compound  symmetry  system  method  remark  result
InAl5As6  R3  neutral In self-interstitial (In_i), calculated in a cell of 24 atoms  PBEsol+D3  -  computed widest gap in the density of states around E_F 0.663 eV; computed E_LUMO − E_HOMO 0.000 eV
Sc6As2PSb2Bi  C2/m  -  LDA (VWN)  doubtful: it includes the strain energy of another functional's geometry  enthalpy of mixing ΔH_mix from the C2/m end members Sc6As3Sb2Bi and Sc6P3Sb2Bi 0.630 meV/atom
TiTa3  P4/mmm  neutral Ta vacancy (VTa) (next to 4 Ta and 4 Ti), calculated in a cell of 32 atoms  r²SCAN  -  D(E) averaged from about 0.4 eV below to about 0.4 eV above E_F 1.381 states/eV per atom
Au2Cu2Sn  I4mm  Cd substituting for Au (CdAu) (10-fold site), on 1 of 10 sublattice sites  GGA-PBEsol  -  substitutional energy 0.17 eV
Sc3HfC2Sb2 (11-20) surface  P3m1  5.1-Å-thick slab  GGA-PBEsol  -  D(E) averaged from about 0.2 eV below to about 0.2 eV above E_F 0.575 states/eV per atom
La6Ru2Zn  C2/m  -  BEEF-vdW  doubtful: it includes the strain energy of another functional's geometry  ΔH_f -0.23 eV/atom
Cd3SnSe4  P4/mmm  neutral Se on the Cd site (SeCd) (site 1 of 2), calculated in a cell of 32 atoms  r²SCAN  -  D(E) averaged from about 0.4 eV below to about 0.4 eV above E_F 0.105 states/eV per atom
HfAl2Ga  F222  -  r²SCAN  doubtful: two programs disagree under PBEsol  enthalpy of mixing ΔH_mix from the I4/mmm end members HfGa3 and HfAl3 9.974 meV/atom
BaPt2AsSb  P21/m  (010) surface, 9.3 Å film  r²SCAN  doubtful: the cells may differ in a second way, such as a distortion that only some of them made, so their differences needn't come from the stated change  distance between the top and bottom atomic planes of the slab 7.655 Å
Co5Ni3Ag2  P3m1  -  PBEsol+SOC  -  D(E) averaged from about 0.4 eV below to about 0.4 eV above E_F 1.038 states/eV per atom; largest local magnetic moment (spin contribution) 1.755 Bohr magnetons; magnitude of the largest atomic orbital magnetic moment 0.090 Bohr magnetons
NaC  Immm  (010) surface, 16.2 Å film  r²SCAN  -  surface energy σ 0.56 J/m2
Cd6HgS4Se3  R3m  -  GGA-PBEsol  -  computed widest gap in the density of states around E_F 0.349 eV; computed E_LUMO − E_HOMO 0.349 eV